Q: What does GGA-PBEsol give for NbIrCuAl [F-43m]?
A: The average volume per atom is 14.4 Å^3/atom.